DFT-r2SCAN run on Ru4RhPt3 (P4mm), (110) surface, 7.6 Å film finished: density of states within about 0.2 eV of the Fermi level = 1.300 states/eV per atom
DFT-HSE06 run on Pd7SnGe2 (I4/mmm), (100)-oriented surface, film thickness 8.0 Å finished: density of states within about 0.2 eV of the Fermi level = 0.362 states/eV per atom
DFT-r2SCAN run on Ba5RhAu2 (Pbam), (100) surface, 9.0 Å film finished: work function = 2.4 eV
WC run on PtAu3 (C2/m), neutral H interstitial, 32-atom cell finished: density of states within about 0.4 eV of the Fermi level = 0.284 states/eV per atom
DFT-HSE06 run on Mg3Ge2 (P43212), In_Ge center, 1/16 substitution finished: density of states within about 0.4 eV of the Fermi level = 0.223 states/eV per atom
PET-OMat-S (machine-learned potential) run on HfZr2Ti5N8 (R3m) finished: bulk modulus = 253 GPa
DFT-HSE06 run on In7AlAs8 (Pmm2) finished: calculated widest gap near the Fermi level = 0.649 eV, calculated gap between filled and empty levels = 0.649 eV
PBEsol+D3(BJ) run on Na5InO4 (Pmmn), (010)-oriented surface, film thickness 11.4 Å (remark: doubtful: it includes the strain energy of another functional's geometry) finished: surface energy = 1.1 J/m²
r2SCAN+rVV10 run on Fe5CoPd2Pt2 (Pmm2) finished: density of states within about 0.4 eV of the Fermi level = 0.697 states/eV per atom, spin polarisation near the Fermi level = -65.34 %, largest spin moment on one atom = 3.322 μB
r2SCAN+D3(BJ) run on Ti2N2O (Cmc21) finished: mean electronic relative permittivity = 5.519, long-wavelength refractive index (mean over directions) = 2.349
MACE-MPA-0 (machine-learned potential) run on CoPt2Ni4 (P-1) finished: volume = 13 Å³ per atom
DFT-HSE06 run on PuIn (P4/mmm), (110)-oriented surface, film thickness 8.8 Å finished: work function = 3.6 eV
DFT-PBEsol run on Hg2Zn3S4Te (Cm) finished: volume = 23 Å³ per atom
DFT-PBEsol run on LaNi3Si2 (P63/mmc), (10-10)-oriented surface, film thickness 6.8 Å finished: work function = 4.3 eV
DFT-HSE06 run on GaAl4P4As (Imm2) finished: formation energy = -0.7 eV per atom
BLYP run on Cd2Hg3Te5 (Cm), neutral Vac_Cd center, 30 atoms per supercell finished: calculated gap between filled and empty levels = 0.000 eV